Simulation summary

BiCsGeO4 (space group No. 11) by r²SCAN → r2SCAN gap without the coupling 3.92 eV
LaTaO4 (lanthanum tantalate) (space group No. 15) by r²SCAN → elastic constant (C44) 64.8 GPa, elastic constant (C55) 60.6 GPa, elastic constant (C66) 51.2 GPa, elastic constant (C15) 25.2 GPa, elastic constant (C25) 5.5 GPa, elastic constant (C35) -17.4 GPa
Ca2IrNPt (space group No. 123) by r²SCAN → colour CIELAB (L*) 81, colour CIELAB (a*) -1, colour CIELAB (b*) 3, colour CIELAB (C*) 3
C8H4Cu2IN5 (space group No. 15) by HSE → calculated band gap 2.57 eV
CrFe2Ir (space group No. 139) by r²SCAN → magnetisation 0.65 T, spin polarisation at Fermi level -58 %
CoIrSb2 (space group No. 164) by r²SCAN → mean Bader charge (Co) -0.04 e, mean Bader charge (Ir) -0.85 e, mean Bader charge (Sb) 0.44 e
CrCo2B4 (space group Immm) by r²SCAN → elastic constant (C44) 205 GPa, elastic constant (C55) 196 GPa, elastic constant (C66) 181 GPa
Na3S6ScTm2 (space group No. 12) by r²SCAN → energy of formation -2.11 eV/atom